Computed values

Formula  Space group  Functional  Remark  Formation energy [eV per atom]
rhombohedral ordered Zr0.75Ti0.25F2  R3m, No. 160  RPA@r2SCAN  -  -2.91
ZrRuSi2  R-3m  MS2  -  -0.60
tetragonal TiHfSi2O8  I-4m2, No. 119  DFT-LDA  -  -3.41
monoclinic ordered ZrS0.5Se1.5  C2/m, No. 12  r2SCAN+rVV10  -  -1.65
tetragonal Cd2ZnNi2Pd  I4mm, No. 107  r2SCAN+rVV10  -  -0.15
hexagonal GaNbTiC  P63mc, No. 186  DFT (PBEsol)  -  -0.76
CaTl2SnSe4  I-42m  DFT (PBEsol)  -  -0.74
monoclinic Ti6Hf3CN2  C2/m, No. 12  DFT (PBEsol)  -  -0.90
Sn5C2Si3  R3m  DFT (PBEsol)  -  0.77
trigonal Sn5ZrO3  P31m, No. 157  optB88-vdW  doubtful: it includes the strain energy of another functional's geometry  -1.11
rhombohedral RuNaO3  R-3c, No. 167  DFT (PBEsol)  -  -1.24
orthorhombic CdTi2N  Cmcm, No. 63  optB88-vdW  -  -1.09